r²SCAN run on a Ti vacancy in a stack of amorphous HfO2 between TiN(001) electrodes with 5.2 more O per nm², 4.3 Å inside the electrode from interface 1, at a site bonded to 6 N, 8.6×10¹³ per cm² (remark: one site in one model; only its sign was checked against measurements) finished: shift of the electron barrier (positive if the effective work function rises) = 0.06 eV